Simulation summary

r²SCAN gives the (111) surface of Ta3Al2C (P4132) (ending in Ta (out of Ta3C) over Al and, on the other side, ending in Ta2C (out of Ta3C) over Al) an averaged surface energy E$_{surf}$ of 2.71 J/m^2 and a mean direction-averaged surface stress (tensile positive) of 2.0 N/m.
r²SCAN predicts that the (001) surface of MnCo3Ga4 (P4/mmm) (ending in Mn over Ga and, on the other side, ending in Ga over Co, Ga, Co, Ga and Co) has an averaged surface energy E$_{surf}$ of 1.58 J/m^2 and a mean direction-averaged surface stress (tensile positive) of 1.2 N/m.
r²SCAN+U gives a (100) slab of CoSb$_2$O$_4$ (P4$_2$/m) (SbO$_2$ (out of Sb$_2$O$_2$) termination above Sb, O, O, 2 Co, O, O, Sb, SbO$_2$, Sb$_2$O$_2$ and O and, on the other side, SbO$_2$ termination above Sb (out of Sb$_2$O$_2$) and O) an averaged surface energy E$_{surf}$ of 0.44 J/m^2, an offset of occupied surface levels above the VB edge of 0.54 eV and a mean direction-averaged surface stress (tensile positive) of 0.2 N/m.
r²SCAN+rVV10 gives a (011) slab of La$_5$P$_4$Se (Immm) (La termination above P, La, P, La, P, La and P and, on the other side, Se termination above La) an averaged surface energy E$_{surf}$ of 1.15 J/m^2 and a mean direction-averaged surface stress (tensile positive) of 0.5 N/m.
r²SCAN gives a (110) slab of CdZn$_7$Se$_8$ (F$\bar{4}$3m) (Se termination above Zn$_4$Se$_2$ and, on the other side, CdZn$_3$Se$_4$ termination above Se) an averaged surface energy E$_{surf}$ of 0.40 J/m^2 and a mean direction-averaged surface stress (tensile positive) of 0.3 N/m.
r²SCAN+rVV10 predicts that the (10-11) surface of La8Ge3Se5 (R-3m) (ending in half a plane of La over Ge2Se2 and, on the other side, ending in half a plane of La over GeSe3, 4 La and Ge2Se2) has an averaged surface energy E$_{surf}$ of 1.41 J/m^2 and a mean direction-averaged surface stress (tensile positive) of -0.1 N/m.
r²SCAN gives a (10$\bar{1}$0) slab of SmAgSi (P$\bar{6}$2m) (SmAgSi termination above Ag and, on the other side, Ag termination above Si) an averaged surface energy E$_{surf}$ of 1.41 J/m^2 and a mean direction-averaged surface stress (tensile positive) of 0.6 N/m.
r²SCAN predicts that a (111) slab of L21 Ni$_2$HfGa (Ni termination above Ga and, on the other side, Hf termination above Ni) has an averaged surface energy E$_{surf}$ of 2.14 J/m^2 and a mean direction-averaged surface stress (tensile positive) of 4.6 N/m.
r²SCAN predicts that a (001) slab of charge-disproportionated CaFeO$_3$ (half a layer of O termination above CaO and, on the other side, half a layer of O termination above Fe) has an averaged surface energy E$_{surf}$ of 1.42 J/m^2 and a mean direction-averaged surface stress (tensile positive) of 0.4 N/m.
r²SCAN gives a (110) slab of CeIn$_3$ (Pm$\bar{3}$m) (2 In termination above CeIn and, on the other side, CeIn termination above 2 In) an averaged surface energy E$_{surf}$ of 0.89 J/m^2 and a mean direction-averaged surface stress (tensile positive) of 0.5 N/m.
r²SCAN predicts that the (101) surface of Cu2GeS3 (Imm2) (ending in 2 Cu over Ge and, on the other side, ending in 3 S over Ge) has an averaged surface energy E$_{surf}$ of 0.37 J/m^2 and a mean direction-averaged surface stress (tensile positive) of 0.4 N/m.
r²SCAN predicts that the (0001) surface of Cu3Cr8SnS16 (R3m) (ending in Cr over Cu and, on the other side, ending in Sn over 3 S) has an averaged surface energy E$_{surf}$ of 0.92 J/m^2 and a mean direction-averaged surface stress (tensile positive) of 0.6 N/m.